At the HSE06 level, a Sb_{S} center (site 2 of 3) in enargite-type Cu3PS4 (Sb doping level: 3.12%) shows a computed maximum bandgap in the neighbourhood of the Fermi energy of 0.796 eV, a net spin magnetisation per cell of 1 μB and a highest spin moment of any atom of 0.347 μB.

According to HSE06, a Pb_{Ag} center (next to 6 Al and 3 Y) in AlAgY (#157) (1-in-9 replacement) (remark: doubtful: it includes the strain energy of another functional's geometry) has a substitutional energy of 0.52 eV.

According to r²SCAN, the (11-20) surface of MgIn6Sn2 (P-3m1) (5.2 Å film) has a surface energy σ of 0.39 J/m^2.

At the HSE06 level, a neutral P vacancy in In4N2PAs (P-42m) (32-atom cell, from the pure elements) (remark: doubtful: it includes the strain energy of another functional's geometry) shows a formation energy E_f of 0.92 eV.

According to GGA-PBEsol, a neutral Fe_{Tl} center in Fe3Tl2S4 (#12) (relative to the pure elements, supercell of 36 atoms) (remark: doubtful: the cells may be in different spin or electronic states, so their differences needn't come from the stated change) has a formation energy E_f of 2.06 eV.

At the r²SCAN level, MoReNb4 (#10) shows a lattice constant a of 4.552 Å, a unit-cell parameter b of 4.555 Å, a c lattice constant of 5.400 Å, a ρ_calc of 10.69 g/cm^3, a mean nearest-neighbour (NN) spacing of 2.767 Å and an average distance between Re and its 8 nearest neighbours of 2.768 Å.

According to r2SCAN+D3(BJ), VHgO3 (#2) has a volume per atom of 14.2 Å³ per atom.

At the HSE06 level, the (10-11) face of CuCo (#166) (film thickness 4.3 Å) (remark: doubtful: the run may have ended in a false, metastable or unconverged electronic or spin state) shows a mean density of states in a window of roughly ±0.2 eV centred on EF of 0.269 states/eV per atom, a DOS spin polarization near EF of -12.92 % and a highest spin moment of any atom of 2.137 μB.

According to vdW-DF-C09, a neutral Au_{Zn} center (10-fold site) in Zn5Au2Ca (#71) (relative to the pure elements, supercell of 24 atoms) (remark: doubtful: it includes the strain energy of another functional's geometry) has a formation energy E_f of -0.23 eV.

At the GGA-PBEsol level, a Sb_{Al} center (next to 8 Al and 4 Ti) in Al2Ti (#141) (1-in-16 replacement) shows a mean density of states in a window of roughly ±0.4 eV centred on EF of 0.516 states/eV per atom.

According to HSE06, a neutral Te_{Se} center in CdAg2SiSeTe3 (#8) (relative to the pure elements, supercell of 32 atoms) (remark: doubtful: it includes the strain energy of another functional's geometry) has a formation energy E_f of 0.41 eV.

At the PET-OMAD-S (machine-learned potential) level, a Ga_{Sn} center (site 1 of 2) in Sn6AsTe3S2 (#12) (1-in-18 replacement) shows a substitutional energy of 0.27 eV.

At the GGA-PBEsol level, a neutral Cu interstitial in BaMnS2O8 (R-3) (36-atom cell) shows a net spin magnetisation per cell of 14 μB and a highest spin moment of any atom of 4.287 μB.

At the r²SCAN level, Sn2SrSe3 (#26) shows an average electron effective mass of 0.20 mₑ.

At the PBEsol+DMFT level, a neutral v_{Ga} center in Ga2Zn2Mn3 (#12) (28 atoms/cell) shows a largest long-lived d-shell local moment in the paramagnetic state of 3.066 μB and a highest instantaneous on-site magnetic moment of the d electrons of 3.324 μB.

According to GGA-PBEsol, the (110) surface of Ti4CoAg (P4/mmm) (8.3 Å film) has a work function φ of 4.01 eV.